Computed values

We ran VASP (PBE) on antimony in silicon (001) strained by +3.5% and exposed to gallium at Δμ = −0.28 eV and found that its surface free energy is 1.13 J m⁻², its critical Δμ for surface clearing is -0.443 eV, its separation from the nearest phase boundary is 0.13 eV and its E$_{seg}$ is -1.03 eV.